First-principles data

| compound | space group | system | functional | work function φ [eV] |
|---|---|---|---|---|
| ScAl2 | P63/mmc | (10-10) surface, 4.6 Å film | HSE06 | 3.64 |
| hexagonal Mg2Ga(0001) slab | P6_3/mmc | t_film = 7.2 Å | HSE12 | 3.89 |
| hexagonal Zr4C2TeSe(11-20) slab | P-6m2 | t_film = 8.7 Å | r2SCAN+SOC | 3.69 |
| hexagonal Sc6IrAs2(10-10) slab | P-62m | t_film = 12.6 Å | r²SCAN | 3.08 |